DFT results

formula & space group & system & theory & shortest I-Ti interatomic distance [Å] & shortest I-N interatomic distance [Å] & d(I–V_N) with the vacancy at the nearest ideal N site [Å] \\
\hline
TiN (titanium nitride) & Fm$\bar{3}$m, no. 225 & interstitial I, most stable configuration, I on the site of a displaced N atom, 6 Ti and 13 N neighboring I, host N left off lattice positions & DFT (r2SCAN) & 2.47 & 2.87 & 0.17 \\